{"formula": "trigonal Ni4Pt2O9", "sg": "P-3c1", "xc": "r2SCAN+U", "site moments (Pt) [μB]": -0.09}
{"formula": "CuMnOsO6", "sg": "P-31c", "xc": "r2SCAN+U", "site moments (Cu) [μB]": -0.53, "site moments (Mn) [μB]": 2.74, "site moments (Os) [μB]": 0.77}
{"formula": "trigonal Ta2NbTe2S4", "sg": "P3m1", "xc": "r2SCAN+rVV10", "site moments (Nb) [μB]": -0.34}
{"formula": "tetragonal ZrMnFeSi2", "sg": "I-4m2", "xc": "r²SCAN", "site moments (Mn) [μB]": 2.75, "site moments (Fe) [μB]": 2.21, "site moments (Si) [μB]": -0.06}